Computed values

Formula, Symmetry, System, Theory, Calculated smallest direct gap [eV]
ScAl6BN8, P3m1, -, optB88-vdW, 3.020
CuBC4N4, "P-43m, cubic", -2% equibiaxial strain in (110), DFT (LDA), 3.381